{"compound": "substrate-free film with 6 layers of cations cut parallel to (-201) from a theta-phase Al2O3 crystal (C2/m)", "system": "indexed on a 11.8 × 2.9 × 5.6 Å cell, 2×1 cell, with 4 H2O taken up on each face per 41 Å² cell", "method": "r2SCAN+rVV10", "remark": "not checked against measurements", "distance between cation planes 1 and 2, counting inward from the surface (average of top and bottom faces) [Å]": 1.748, "distance between cation planes 2 and 3, counting inward from the surface (average of top and bottom faces) [Å]": 2.790, "distance between cation planes 3 and 4, counting inward from the surface (average of top and bottom faces) [Å]": 1.750}
{"compound": "(010)-oriented freestanding β-Ga2O3 (C2/m) film 9 cation layers thick", "system": "indexed on a 12.2 × 3.0 × 5.8 Å cell, bare", "method": "r2SCAN+rVV10", "remark": "not checked against measurements", "distance between cation planes 1 and 2, counting inward from the surface (average of top and bottom faces) [Å]": 1.737}
{"compound": "polar o-HfO2 (011) (bulk Pmn2_1, free-standing slab, 5 cation layers)", "system": "indexed on a 3.4 × 5.1 × 3.8 Å cell, with 1 HF taken up on each face per 43 Å² cell, faces named by its polarization as cut", "method": "r2SCAN+rVV10", "remark": "not checked against measurements; the film left that phase as it relaxed, and what it became depends on the search", "d_1,2 (cation layers numbered from the P+ surface) [Å]": 3.144, "d_2,3 (cation layers numbered from the P+ surface) [Å]": 3.155, "d_3,4 (cation layers numbered from the P+ surface) [Å]": 3.160, "d_4,5 (cation layers numbered from the P+ surface) [Å]": 3.153}